We ran r²SCAN on the neutral Ni self-interstitial in NiPdK₂H₆ [P3̄m1, #164] (supercell size: 30 atoms) and found that its average DOS within approximately ±0.4 eV of the Fermi level is 0.117 states/eV per atom. When Bi incorporated on the Ge sublattice in orthorhombic CuGeO₃ (Bi doping level: 25%) is calculated with r2SCAN+rVV10 (remark: not the ground state), the net spin magnetisation per cell is 3.05 μB and the highest spin moment of any atom is 0.641 μB. We ran r2SCAN+D3(BJ) on a sheet of CoAsO₄ [C2/m, #12] (number of layers: 4) and found that its E_vac − E_VBM is 7.72 eV. We ran HSE06 on P substituting for O in K2H2MnOF5 [P21/m] (1 in 4) (remark: not the ground state) and found that its calculated widest gap in the density of states around E_F is 2.925 eV, its calculated energy of the lowest unoccupied state relative to the highest occupied state is 2.925 eV, its net spin magnetisation per cell is 17 μB and its highest spin moment of any atom is 3.464 μB. We ran rev-vdW-DF2 on Pd₉Te₁₆N₂ [P1, #1] (intermediate pair) and found that its average DOS within approximately ±0.4 eV of the Fermi level is 0.470 states/eV per atom. We ran r²SCAN on V [Im3̄m, #229] and found that its average DOS within approximately ±0.4 eV of the Fermi level is 1.611 states/eV per atom. We ran r²SCAN on Ca2PdZn7 [C222] (remark: doubtful) and found that its average DOS within approximately ±0.4 eV of the Fermi level is 0.368 states/eV per atom. When Mg2MnIBr5 [Cm] is calculated with r2SCAN+rVV10, the G_VRH is 11.09 GPa, the aggregate Young's modulus Y (VRH) is 28.02 GPa, the highest spin moment of any atom is 4.594 μB, the alloy formation enthalpy from the P3̄1m parent compounds Mg₂MnI₆ and Mg₂MnBr₆ is 7.813 meV atom⁻¹ and the Poisson's ratio (Hill) is 0.263. When a neutral Al-on-Cr antisite in AlCr [Imma, #74] (36-atom supercell, Al-rich conditions) is calculated with GGA-PBEsol (remark: doubtful: the cells may be in different spin or electronic states, so their differences needn't come from the stated change), the defect formation enthalpy ΔH_f is 0.19 eV. When ordered Zn₀.₃₇₅Hg₀.₆₂₅Se₀.₅Te₀.₅ [Cm, #8] is calculated with r²SCAN, the formation energy is -0.36 eV/atom. We ran r²SCAN on Pt incorporated on the Pd sublattice (6-fold site) in ZnPd₇As₂Te₂ [C2/m, #12] (substituted fraction x = 1/28) and found that its substitutional energy is -0.13 eV. We ran HSE06 on a neutral He interstitial in Ga₄In₄Mg [I4/mmm, #139] (supercell size: 27 atoms) (remark: doubtful) and found that its average DOS within approximately ±0.4 eV of the Fermi level is 0.332 states/eV per atom. When Mo4Pd5Pt3 [C2] is calculated with SevenNet-0 (machine-learned potential), the mean atomic volume is 15.3 Å³/atom. When Al₂GaP₃(101̄0) surface [P31m, #157] (17.3 Å thick layer) is calculated with SCAN+rVV10, the E_vac − E_VBM is 5.81 eV. When a neutral Ga-on-Y antisite in ordered YGa₁.₅Al₁.₅ [Pmmm, #47] (supercell size: 32 atoms) is calculated with WC, the average DOS within approximately ±0.4 eV of the Fermi level is 0.390 states/eV per atom. We ran r2SCAN+rVV10 on Ni₄Co₅Ru [Pm, #6] and found that its average DOS within approximately ±0.4 eV of the Fermi level is 0.742 states/eV per atom, its electron spin polarization in an energy window around E_F is -51.36 % and its highest spin moment of any atom is 1.995 μB.